## Zr<sub>3</sub>Pt<sub>2</sub>Se<sub>10</sub> (C2/m, monoclinic)
r2SCAN+D3(BJ) results
hole conductivity effective mass (directional harmonic mean): 0.572 mₑ

## PdGaF<sub>6</sub> (P-1, triclinic), (010) face, film thickness 11.2 Å
MS-PBEl results
density of states N(E) averaged over approximately E<sub>F</sub> ± 0.2 eV: 0.464 states/eV per atom